According to HSE, Bi2InNiO6 (Pc) has a calculated direct gap Eg^dir of 1.16 eV and a calculated E_gap with SO coupling of 1.03 eV.
At the r²SCAN+rVV10 shifted to the HSE06 gap level, O9Te4 (R-3) shows a n∞ of 2.14, an ε∞ of 4.59, a real part of the complex refractive index at 589 nm of 2.22, a birefringence Δn at long wavelengths of 0.206, a birefringence at 589 nm of 0.246 and a constringence of 20.
At the r²SCAN level, Ba8PdAu2Zn (P2/m) shows a dNN(Ba–Pd) of 3.17 Å, a dNN(Ba–Au) of 3.29 Å and a dNN(Ba–Zn) of 3.38 Å.
At the r²SCAN+rVV10 level, CaI4Pb (C2/m) shows an effective mass of holes at 5° to the ab-plane normal of 0.60 mₑ, an effective mass of holes in the b direction of 1.0 mₑ and a hole eff. mass (5° from a) of 1.2 mₑ.
At the r²SCAN+rVV10 level, Ba2Pd4AgBi3 (P-4m2) shows a bare Drude plasma energy of 3.72 eV, a lowest principal unscreened plasma frequency of 2.48 eV, a lowest volume plasmon energy Ep of 10.80 eV, a Q_LSP (−ε′/ε″) at 633 nm of 0.19, a solar energy absorption of an opaque layer of 47 % and a visible light transmittance of a 10 nm film of 42 %.
At the HSE level, AsCrS (P2_13) shows a calculated direct gap Eg^dir of 2.17 eV.
According to r²SCAN, Ti8PdSn2 (C2/m) has a rigidity modulus of 46.1 GPa, a Young's modulus of elasticity of 122 GPa, a lateral contraction ratio ν of 0.32, a theoretical density of 6.21 g/cm³, a bulk modulus of 115 GPa and a universal anisotropy factor AU of 1.5.
At the r²SCAN level, F4InSc (C2/c) shows an In quadrupolar coupling constant CQ (absolute value) of 131 MHz and a highest In NQR frequency of 21.9 MHz.
According to r²SCAN, HfN4TiZr2 (P2/m) has an unscreened plasma frequency of 7.35 eV, a √⟨v_F²⟩ of 8.03 ×10⁵ m/s, a ρ0 × λ of 7.55 ×10⁻¹⁶ Ω m², a minimum unscreened plasma frequency of 7.05 eV, a max. plasma freq. of 7.50 eV and a product of resistivity and electron mean free path along the most favourable axis of 7.30 ×10⁻¹⁶ Ω m².
According to r²SCAN, B2CoTa (Pnma) has a 5d-projected electron count per Ta site in the occupied bands of 3.9, an occupied Ta 5d band center relative to the Fermi level of -3.90 eV, a 3d-projected electron count per Co site in the occupied bands of 7.8, an occupied Co 3d band center relative to the Fermi level of -2.39 eV, a 2p-projected electron count per B site in the occupied bands of 2.6 and an occupied B 2p band center relative to the Fermi level of -5.15 eV.
According to HSE, Cl8Cs3K3Mn (R-3m) has a calculated energy gap of 4.85 eV.
At the r²SCAN level, As4CaCo6 (P-6m2) shows a 3d-projected electron count per Co site in the occupied bands of 8.0, an occupied Co 3d band center relative to the Fermi level of -1.96 eV, a 4s-projected electron count per As site in the occupied bands of 1.6, an occupied As 4s band center relative to the Fermi level of -12.34 eV, a 4p-projected electron count per As site in the occupied bands of 3.8 and an occupied As 4p band center relative to the Fermi level of -4.76 eV.
According to r²SCAN+rVV10, Bi2Na3ScSe6 (C2/m) has a dNN(Sc–Se) of 2.75 Å, a dNN(Bi–Se) of 2.92 Å and a dNN(Na–Se) of 2.95 Å.
According to r²SCAN, MnNi6Rh (P4/mmm) has a V/N of 11.4 A^3/atom.
At the r²SCAN level, AcBrO4Tc (C2/m) shows an electron effective mass along a of 4.0 mₑ, an effective electron mass in the b direction of 7.9 mₑ and an effective electron mass along c* of 43 mₑ.
According to r²SCAN, V5Se4S4 (C2/m) has an average electron effective mass of 5.60 mₑ.
According to r²SCAN+U, Fe2P2O7 (P21/c) has an average partial charge on iron by Bader partitioning of 1.55 e, an average partial charge on phosphorus by Bader partitioning of 3.90 e and an average partial charge on oxygen by Bader partitioning of -1.56 e.
According to r²SCAN, Co2Ni3Cu (P4/mmm) has a magnetic polarization J of 1.02 T and a spin polarization at the Fermi level of -60 %.
At the r²SCAN level, MnTiSe3 (C2/m) shows a V/N of 22.3 A^3/atom.
At the r²SCAN+rVV10 level, the 237Np Mössbauer spectrum of AuI5Np (C2/c) shows a neptunium isomer shift referenced to NpAl2 of 6 mm/s.
According to r²SCAN + spin-orbit coupling, ClFO2S (Pca2_1) has a valence-band spin-splitting energy of 0.00 meV and a conduction-band spin splitting of 0.00 meV.
According to r²SCAN, GeInSrZn2 (I4mm) has a Zn quadrupolar coupling constant CQ (absolute value) of 9.56 MHz, a highest Zn NQR frequency of 2.82 MHz, an In-site Vzz of -0.33 ×10²¹ V/m², an In quadrupolar asymmetry parameter ηQ of 0.00, an In quadrupolar coupling constant CQ (absolute value) of 6.18 MHz and a highest In NQR frequency of 1.03 MHz.
According to r²SCAN, TiNb2Sb (P42/mmc) has a rigidity modulus of 42.9 GPa, a Young's modulus of elasticity of 118 GPa, a lateral contraction ratio ν of 0.38, a theoretical density of 8.13 g/cm³, a bulk modulus of 161 GPa and a universal anisotropy factor AU of 4.2.
At the r²SCAN level, Ni8ScZr3 (R3m) shows a L* (CIELAB colour) of 83, a CIE a* of 3, a b* value of 9 and a CIELAB chroma C* of 9.